According to PBEsol, ThBi in Fm-3m, no. 225 has a logarithmic mean energy of the phonons that couple, with spin-orbit coupling of 5.9 meV, a London penetration depth without defects, with spin-orbit coupling of 53 nm, a coherence length without defects, with spin-orbit coupling of 3702 nm and a product of λ and the phonons' mean square energy, with spin-orbit coupling of 29 meV².